DFT results

At the ωB97M-V//ωB97X-D3(BJ) level, the gas-phase dissociation SnMe3(CH2tBu)⁺ → SnMe3 + CH2tBu⁺ (rearranged) (remark: not checked against measurements) shows a ΔE_diss(0 K) of 1.17 eV.

According to PBEsol ΔSCF on r²SCAN+rVV10 geometries, an O atom (in Cl3MoO; bonded to Mo) of reacted MoOCl4 (split into Cl3MoO (on Mo and O) and Cl (on Mo)) on Mo(110)-(2×1) with 0.5 ML of O in threefold hollow sites (surface concentration Γ = 0.89 nm⁻²) (remark: not checked against measurements; other products may be lower) has an O 1s binding energy shift relative to O bonded to Mo in gas-phase MoOCl4 (work function of the adsorbate-free surface added) of -3.31 eV.

According to ωB97M-V//ωB97X-D3(BJ), the reaction of Si(CH3)4 with HCOOH to form Si(CH3)3(OCHO) and CH4 in the gas phase (remark: this method missed its lab check on activation energies) has an activation enthalpy at 298 K relative to the separated reactants on the singlet surface of 165.4 kJ/mol.

At the HSE06 level, interstitial O2 in an amorphous In–Ga–Zn oxide with atomic ratio In:Ga:Zn = 1:1:2 (at a void-edge site hosting molecular O2 (S = 1) at q = 0, neither O coordinated to a metal) (remark: a learned potential made the glass; not checked against measurements, and a related check on crystals missed; one site in one model) shows a (2−/0) thermodynamic transition level below the conduction band edge of 0.32 eV, a (−/0) thermodynamic transition level below the conduction band edge of 0.57 eV and a (2−/−) thermodynamic transition level below the conduction band edge of 0.07 eV.

At the r²SCAN + transition-state theory level, interstitial hydrogen in amorphous indium gallium zinc oxide (In:Ga:Zn = 3:2:1) (174-atom model no. 6) (remark: a learned potential made the glass; the activation energy is too high, to judge by measurements) shows a log10 of the defect diffusivity in cm²/s, charge +1, 100 °C of -15.5, a log10 of the defect diffusivity in cm²/s, charge +1, 200 °C of -12.6, a log10 of the defect diffusivity in cm²/s, charge +1, 300 °C of -10.7 and a log10 of the defect diffusivity in cm²/s, charge +1, 400 °C of -9.4.

At the ωB97X-D3(BJ) level, the gas-phase protolysis Ru(C2H5)Cp(CO)2 + N2H4 → Ru(NH2NH)(C2H5)(CO)2 + CpH shows an entropy of reaction at 298 K and 1 bar of 14.4 J/(mol K) and a vibrational zero-point term in ΔrH of -4.2 kJ/mol.

At the PBEsol ΔSCF on r²SCAN+rVV10 geometries level, an O atom (bonded to C, and to Zr of the surface) of intact adsorbed acetic acid on bare monoclinic ZrO2(-111) (coverage 0.75 per nm²) (remark: its lab check passed, but had no case like this; at best metastable, as a reacted form is lower) shows an O 1s BE (vs. E_vac of the adsorbate-free surface, one-point calibration to experiment) of 536.43 eV and a binding energy offset of the oxygen 1s photoemission peak from the substrate's own peak of 1.09 eV.

At the r²SCAN level, C on O's site next to interstitial F in α-quartz SiO2 (P3221) (charge +1, C1 symmetry, atom: the defect's C, with 1 F and 2 Si as neighbours) shows an Einstein frequency along the stiffest axis (all other atoms fixed) of 1080 cm-1, a second-highest vibrational wavenumber from the single-atom partial Hessian (all other atoms frozen) of 881 cm-1 and a lowest vibrational wavenumber from the single-atom partial Hessian (all other atoms frozen) of 499 cm-1.

At the r²SCAN level, an In atom (bonded to 5 O; 3.64 Å from the defect) at an O vacancy (charge 0; the missing O was bonded to 1 In, 1 Ga and 1 Zn; nearest metals Ga at 1.6 Å, In at 1.8 Å, Zn at 1.9 Å, Zn at 3.1 Å and Zn at 3.1 Å) in underdense amorphous InGaZnO4 of density 5.53 g/cm³ (remark: such values missed their lab check, which had only other elements; a learned potential made the glass; includes a lasting rearrangement of the glass) shows an indium-115 quadrupolar coupling C_Q of 185 MHz and an EFG asymmetry parameter η of 0.86.

At the HSE06 ΔSCF on r²SCAN geometries level, interstitial Mo in α-Al2O3 (R-3c) (charge 0, atom: Al with 6 O at 1.82 to 2.04 Å, 4.7 Å from the defect) (remark: such values missed their lab check, which had only other elements) shows a binding-energy shift of the Al 2p photoemission peak from its position in the defect-free material of 0.34 eV.

According to r²SCAN+rVV10, indium-doped wurtzite AlN (25% of cation sites) with dopants filling consecutive basal planes in turn (Al36In12N48 cell at its equilibrium lattice parameters) has a mean net Bader charge of In of 1.53 e, a mean net Bader charge of Al of 2.49 e and a mean net Bader charge of N of -2.25 e.

At the r²SCAN+rVV10 level, the Nb(110)/w-AlN(0001)/Nb(110) capacitor in short circuit (8 cation planes thick, bcc Nb strained to fit the film, abrupt single-domain model, at the interface that the polarization points away from) (remark: not checked against measurements) shows an out-of-plane separation Δz between the film's outermost cations and the electrode's terminating plane of 2.65 Å, an intralayer buckling of the electrode's 1st layer of 0.31 Å, an areal charge density σ of the nearer electrode half from Bader analysis of 5.30 e/nm², a ⟨q_Bader⟩ of the film's outermost N atoms of -2.25 e and a furthest extent of the film's nitrogen beyond its last cation layer towards the electrode of 0.72 Å.

At the RPBE on r²SCAN+rVV10 geometries level, a zero-bias junction of w-ZnO(0001) with Si-terminated CoSi2(111) on both sides (8 cation layers thick, fluorite-structure CoSi2 strained to match the film, single domain with abrupt interfaces) (remark: the same calculation in r2SCAN+rVV10 missed its lab check; an electrode reconstructed; carriers spilled into the film in r2SCAN+rVV10, so barriers and fields reflect a pinned band edge, not the interface; includes any change in the interface's bonding) shows a switching-induced shift of the electron injection barrier (P away from minus toward the electrode) of -0.85 eV.

According to HSE06 on r²SCAN geometries, an In atom (bonded to 5 O; 3.67 Å from the defect) at an O vacancy holding two H (charge +2; as one H on metal and a hydroxyl; the missing O was bonded to 4 In; nearest metals In at 2.1 Å, In at 2.2 Å, In at 2.3 Å, In at 2.7 Å and In at 3.6 Å) in amorphous indium gallium zinc oxide with an atomic ratio of In:Ga:Zn = 4:1:1 (remark: such values missed their lab check, which had only other elements; a learned potential made the glass; includes a lasting rearrangement of the glass) has an indium-115 quadrupolar coupling C_Q of -196 MHz.

According to optB88-vdW//rev-vdW-DF2, the reaction SiCl3CH2CHCH2* → CH2CHCH2* + SiCl3* on Si-terminated PtSi(011) (axes b < a < c) (remark: the same calculation in rev-vdW-DF2 missed its lab check; a lower path, on which other bonds change too, may exist) has a transition-state energy relative to the adsorbed reactant of 1.50 eV and a transition-state energy referenced to the vapour-phase reactant of -0.33 eV.

According to scalar-relativistic PBE0, an isolated neutral Te–Ir atom pair (lowest-energy state found, with respect to the isolated atoms) (remark: not checked against measurements; lacks spin-orbit coupling, which matters here) has an interatomic potential at 2 Å of -1.012 eV and an interatomic potential at 2.2 Å of -3.154 eV.

According to PBE0-D3(BJ)//ωB97X-D3(BJ), the gas-phase reaction TiCl4 + C6H5OH → Ti(OC6H5)Cl3 + HCl (second reactant: a molecular model of a phenolic hydroxyl; surface modeled: an oxidised carbon mask, or a resist) (remark: not checked against measurements) has an activation enthalpy at 298 K relative to the separated reactants on the singlet surface of 26.2 kJ/mol.

According to PBEsol + transition-state theory with r²SCAN vibrations, the Si adatom on Hf/Si-terminated FeB-type HfSi(001) (ideal cut, lowest-energy termination) (remark: the same calculation in r2SCAN missed its lab check on pure metals' adatoms; a lower path may exist; this ideal face wouldn't be stable in equilibrium) has a log10 D of the defect itself, not weighted by its concentration, in cm²/s at 300 °C across [010] of -18.2.

According to ωB97M-V//ωB97X-D3(BJ), gaseous AlF2I (name: difluoroiodoaluminium) has a vertical ionization energy of 10.52 eV and an adiabatic ionization potential of 10.12 eV.

At the r²SCAN+rVV10 level, NH3/fluorinated w-ZnO(10-10) (11.9 F nm⁻²) (molecular adsorbate, areal density 0.75 nm⁻²) (remark: the surface is metastable, as it has a lower form; a bond of the surface opens) shows a slab deformation energy of 0.88 eV, a molecular deformation energy on adsorption of 0.01 eV, an interaction energy of the deformed adsorbate and surface of -2.23 eV, a nonlocal dispersion contribution to the adsorption energy of -0.08 eV, a change in zero-point energy upon adsorption of 0.13 eV and a highest harmonic wavenumber of the adsorbate of 3572 cm-1.

According to r²SCAN+rVV10, the reaction O-[C3H9Si]* + HfCp2Me2 → O-Hf(C5H5)2Me* + [C3H9Si]Me (HfCp2Me2 = bis(cyclopentadienyl)dimethylhafnium) at a full inhibitor layer of (dimethylamino)trimethylsilane (bound by SiMe3(NMe2) + H* → SiC3H9* + C2H7N; 2.5 per nm²), less one molecule per cell, on amorphous HfO2 with 6.7 OH/nm² (A = 1.19 nm² per cell) (remark: an unconfirmed saddle; one patch of a glass that a learned potential made) has a reacting Si-C distance at the transition state of 2.47 Å, a reacting Hf-O distance at the transition state of 2.34 Å, a reacting Si-O distance at the transition state of 1.75 Å and a reacting Hf-C distance at the transition state of 2.44 Å.

At the r²SCAN+rVV10 level, a shorted capacitor of polar (Pca21) Hf0.5Zr0.5O2 (111) between Ru(0001) electrodes (6 cation planes thick, ordered alloy, hcp Ru strained to fit the film, abrupt single-domain model, polarization counted from cubic fluorite, with W in place of all the outermost cations and 1 O added for each outermost cation at its top interface, polarized away from the top interface, planes counted from the interface that the polarization points away from) (remark: not checked against measurements; the film became distorted at an interface) shows a cation–anion polar displacement along the film normal in cation plane 1 of -0.16 Å, a cation–anion polar displacement along the film normal in cation plane 2 of 0.19 Å, a cation–anion polar displacement along the film normal in cation plane 3 of 0.18 Å, a cation–anion polar displacement along the film normal in cation plane 4 of 0.18 Å, a cation–anion polar displacement along the film normal in cation plane 5 of 0.18 Å and a cation–anion polar displacement along the film normal in cation plane 6 of 0.23 Å.

According to r²SCAN+rVV10//rev-vdW-DF2, the reaction [CH3][N]1[Si]2[N]([CH3])[C]12[CH3]* → cyclo[C(CH3)N(CH3)SiN(CH3)]* on Ru(10-11) (remark: not checked against measurements; a bond is so stretched that an adsorbate may be little more than its pieces) has a ΔE of reaction with adsorbates at infinite separation of 0.00 eV.

According to r²SCAN+rVV10 with PBEsol's Born charges and ε∞, SrSnO3 perovskite (epitaxial (110) film, in-plane biaxial strain of 0%, orthorhombic Pnma, pseudocubic a ≤ b, monodomain, 0 K, strain held fixed) (remark: not checked against measurements; functionals give different space groups) has an out-of-plane differential permittivity averaged over fields from −1 to +1 MV/cm of 16.2, an out-of-plane induced polarization at 1 MV/cm of 1.34 μC cm⁻² and an out-of-plane Wst at 1 MV/cm of 0.67 J/cm³.

At the r²SCAN+rVV10//rev-vdW-DF2 level, the reaction SiBr2Cl* → SiBr2* + Cl* on Si-terminated TiSi(210) (axes b < c < a) (remark: the same calculation in rev-vdW-DF2 missed its lab check) shows a transition-state energy relative to the adsorbed reactant of 0.23 eV.

According to HSE06, the Σ9 (221)[1-10] symmetric tilt grain boundary in diamond-cubic Ge (remark: not checked against measurements; may not be converged) has a work of separation, W_sep of 2.38 J m⁻².

According to scalar-relativistic PBE0, an isolated neutral Be–Sb atom pair (lowest-energy state found, with respect to the isolated atoms) (remark: not checked against measurements) has an interatomic potential at 0.9 Å of 66.73 eV, an interatomic potential at 1 Å of 44.21 eV, an interatomic potential at 1.1 Å of 30.01 eV, an interatomic potential at 1.2 Å of 20.61 eV, an interatomic potential at 1.3 Å of 14.13 eV and an interatomic potential at 1.4 Å of 9.566 eV.

According to RPBE//rev-vdW-DF2, BBB adsorbed on Si-terminated TiSi2(111) (Strukturbericht C54) (remark: the same calculation in rev-vdW-DF2 missed its lab check; the surface itself rearranges) has a reaction energy of formation from gaseous BH3 and gaseous H2 of -1.44 eV.

According to r²SCAN-D4//PBE0-D3(BJ), the gas-phase reaction ZnMe(tBu) → ZnHMe + Me2C=CH2 (remark: not checked against measurements) has a ΔH‡ (298 K), one step of 177.9 kJ/mol.

According to r²SCAN+rVV10, GaEt3 adsorbed on Si(100)-(2×1), with one H on each dimer atom (molecular adsorbate, areal density 0.85 nm⁻²) has a slab deformation energy of 0.01 eV, a molecular deformation energy on adsorption of 0.08 eV, an interaction energy of the deformed adsorbate and surface of -0.70 eV and a nonlocal dispersion contribution to the adsorption energy of -0.44 eV.

At the r²SCAN level, P6_3mc GaN with a substitutional Zn_Ga concentration of 9.2×10²⁰ cm⁻³ (2.08% of Ga sites) (non-SOC calculation, ordered array of neutral impurities, host at its undoped r2SCAN lattice constants) (remark: not checked against measurements) shows an energy shift of the top of the valence band on doping, with the cores of the host atoms lined up of 0.107 eV, an unfolded weight at the valence band edge Ev of 88 %, a fraction of the valence band edge state on zinc of 4.1 %, a conduction-band shift ΔEc relative to the undoped crystal, aligned at the host cores of 0.053 eV, an unfolded spectral weight of the conduction band minimum of 100 % and a Zn contribution to the conduction band minimum of 0.5 %.

At the a collision-limit estimate on PBE0-D3(BJ) with Lindemann falloff level, the gas-phase reaction Ru(hfac)2(CO)2 → Ru(hfac)(CO)2 + hfac (hfac: hexafluoroacetylacetonate) (remark: not checked against measurements) shows a common logarithm of an upper bound to k in s⁻¹ at 300 °C, N2 bath gas at 100 Pa of -7.1.